crystal, symmetry, case, method, result
In5Al2Sb7, Cm, "Hg incorporated on the Al sublattice (HgAl) (site 1 of 2), substitution level 1/6", DFT-PBEsol, substitutional energy 0.56 eV
CsBeCl3, C2/m, "(110) surface, 20.9 Å film", DFT-HSE06, average distance from each atom to its closest neighbor 2.307 Å; separation of the film's two opposite outermost atomic planes 19.68 Å; smallest interatomic separation 1.948 Å